Within r²SCAN, beta-CdP2 [P43212] is found to have a conduction-band density-of-states effective mass of 1.4 m_0, a conduction band effective density of states N_c at 300 K of 4.1e+19 cm⁻³, a CB1–CB2 separation of 0.00 eV, a m_h* of 0.95 m_0, a m_dh* of 2.6 m_0 and a N_v at 300 K of 1e+20 cm⁻³.

Lu5Re2O12 [C2/m, monoclinic] was studied in r²SCAN, where its conduction-band density-of-states effective mass equals 1.6 m_0, its conduction band effective density of states N_c at 300 K equals 4.8e+19 cm⁻³, its energy separation to the next conduction band of the same spin equals 0.60 eV, its m_h* equals 2.0 m_0, its m_dh* equals 3.9 m_0 and its N_v at 300 K equals 1.9e+20 cm⁻³.

Eu2GeRuO8 [P1, triclinic] was studied in r²SCAN, where its conduction-band density-of-states effective mass equals 19 m_0, its conduction band effective density of states N_c at 300 K equals 2.1e+21 cm⁻³, its energy separation to the next conduction band of the same spin equals 0.01 eV, its energy separation to the opposite-spin conduction band minimum equals 0.69 eV, its m_h* equals 5.8 m_0 and its m_dh* equals 6.6 m_0.

strontium lanthanum aluminate [I4mm, tetragonal] was studied in r²SCAN, where its conduction-band density-of-states effective mass equals 0.70 m_0, its conduction band effective density of states N_c at 300 K equals 1.5e+19 cm⁻³, its CB1–CB2 separation equals 1.64 eV, its m_h* equals 1.9 m_0, its m_dh* equals 6.2 m_0 and its N_v at 300 K equals 3.9e+20 cm⁻³.

Ba3As2S8 [P-3m1] was studied in r2SCAN+rVV10, where its conduction-band density-of-states effective mass equals 0.42 m_0, its conduction band effective density of states N_c at 300 K equals 6.8e+18 cm⁻³, its CB1–CB2 separation equals 0.55 eV, its m_h* equals 0.79 m_0, its m_dh* equals 1.6 m_0 and its N_v at 300 K equals 5.2e+19 cm⁻³.

Within r2SCAN+rVV10, C14H12BrNO4 [C2, monoclinic] is found to have a conduction-band density-of-states effective mass of 8.0 m_0, a conduction band effective density of states N_c at 300 K of 5.7e+20 cm⁻³, a CB1–CB2 separation of 0.01 eV, a m_h* of 31 m_0, a m_dh* of 15 m_0 and a N_v at 300 K of 1.5e+21 cm⁻³.

Within r2SCAN+U+rVV10, CdMn2Br6 [P-31m, trigonal] is found to have a conduction-band density-of-states effective mass of 0.42 m_0, a conduction band effective density of states N_c at 300 K of 6.9e+18 cm⁻³, an energy separation to the next conduction band of the same spin of 0.47 eV, a m_h* of 3.5 m_0, a m_dh* of 7.2 m_0 and a N_v at 300 K of 4.8e+20 cm⁻³.

Na2Ba4Ru2O11 [Amm2, orthorhombic] was studied in r²SCAN, where its conduction-band density-of-states effective mass equals 5.3 m_0, its conduction band effective density of states N_c at 300 K equals 3.1e+20 cm⁻³, its energy separation to the next conduction band of the same spin equals 0.60 eV, its m_h* equals 6.3 m_0, its m_dh* equals 8.4 m_0 and its N_v at 300 K equals 6.1e+20 cm⁻³.

Within r2SCAN+rVV10, Ba2SnTe3 [C2/c, monoclinic] is found to have a conduction-band density-of-states effective mass of 1.5 m_0, a conduction band effective density of states N_c at 300 K of 4.8e+19 cm⁻³, a CB1–CB2 separation of 0.08 eV, a m_h* of 1.7 m_0, a m_dh* of 4.0 m_0 and a N_v at 300 K of 2e+20 cm⁻³.

Y2CClF [P3m1, trigonal] was studied in r2SCAN+rVV10, where its conduction-band density-of-states effective mass equals 1.8 m_0, its conduction band effective density of states N_c at 300 K equals 6.3e+19 cm⁻³, its CB1–CB2 separation equals 2.77 eV, its m_h* equals 3.8 m_0, its m_dh* equals 9.9 m_0 and its N_v at 300 K equals 7.8e+20 cm⁻³.

RbK2ScV2O8 [P-3m1, trigonal] was studied in r²SCAN, where its conduction-band density-of-states effective mass equals 2.6 m_0, its conduction band effective density of states N_c at 300 K equals 1e+20 cm⁻³, its CB1–CB2 separation equals 0.00 eV, its m_h* equals 3.0 m_0, its m_dh* equals 9.1 m_0 and its N_v at 300 K equals 6.8e+20 cm⁻³.

Within r²SCAN, Ba4Sb2O9 [P63/m, hexagonal] is found to have a conduction-band density-of-states effective mass of 0.44 m_0, a conduction band effective density of states N_c at 300 K of 7.3e+18 cm⁻³, a CB1–CB2 separation of 0.63 eV, a m_h* of 4.6 m_0, a m_dh* of 14 m_0 and a N_v at 300 K of 1.3e+21 cm⁻³.